DFT results

PBE run on monoclinic AgAlW2O8 (C2/c) finished: calculated bandgap energy = 1.76 eV
LDA run on tetragonal Cu3Ni (I4/mmm), +2% strain applied along the [100] axis (remark: doubtful: the average over energy may be far from the value at the Fermi level itself, and can even change the other way) finished: density of states within about 0.2 eV of the Fermi energy = 0.446 states/eV per atom
LDA run on rhombohedral Y2Sc5N7 (R-3m), +3% (0001) biaxial strain finished: density of states within about 0.4 eV of the Fermi energy = 0.047 states/eV per atom, mean biaxial stress (tension positive) = 12.55 GPa
r2SCAN run on Ti2PtPdSi4 (Pm), +1% uniaxial strain along [010] finished: maximum first-shell Ti–neighbour separation r_max = 2.846 Å, average transverse strain = -0.421 %
PBEsol run on InGa3Al2P2As4 (P1), +2% uniaxial strain along [100] finished: a-axis lattice constant = 7.065 Å, length of lattice vector b = 6.939 Å, unit-cell parameter c = 6.905 Å, D_calc = 4.470 g cm⁻³, ⟨dNN⟩ = 2.415 Å, shortest bond length from As to its first coordination sphere = 2.434 Å
SevenNet-l3i5 (machine-learned potential) run on wurtzite GaSb finished: atomic volume = 29.8 A^3/atom
SevenNet-0 (machine-learned potential) run on ZrTaMn (Imma) (remark: doubtful: it relaxed to a cell whose proportions differ from the given one's by over 8%) finished: ΔEf = 0.02 eV atom⁻¹
LDA run on orthorhombic VPtNi (Imm2), +2% strain applied along the [100] axis finished: density of states within about 0.2 eV of the Fermi energy = 0.831 states/eV per atom, mean Fermi speed = 3.353 10⁵ m/s
GFN1-xTB (tight binding) run on cubic Ge7C (P-43m) finished: bulk modulus K = 84 GPa
PBE run on B3P2N, sheet finished: in-plane ⟨Y2D⟩ = 164.4 N/m
PET-OMAD-S (machine-learned potential) run on orthorhombic GeSi3C3Sn (Pmm2) finished: atomic volume = 13.6 A^3/atom
PBEsol run on monoclinic KH2PO3Te (Cm) (remark: doubtful) finished: directional harmonic mean hole mass ⟨1/mh*⟩⁻¹ = 1.632 mₑ
LDA run on tetragonal SnSi2CO8 (P-4m2) finished: conduction-band effective mass = 0.77 mₑ
PBEsol run on trigonal ordered Mg0.25Zn0.75S (P3m1) finished: atomic volume = 20.0 A^3/atom
PET-OMAD-S (machine-learned potential) run on cubic Ag2Se (Fm-3m), +1.2% (001) biaxial strain (remark: without LO-TO splitting) finished: highest-frequency Γ mode without LO–TO splitting = 89 1/cm
PBE run on tetragonal BiGaO3 (I4/mcm) finished: directional harmonic mean hole mass ⟨1/mh*⟩⁻¹ = 1.574 mₑ